First-principles data

* NbRh2 (space group Fd-3m): SG4 cell volume per atom 15.2 Å³ per atom
* Al2 Ca1 Ni3 (space group P6/mmm, hexagonal), pressurized to 8 GPa: r²SCAN cell volume per atom 14.0 Å³ per atom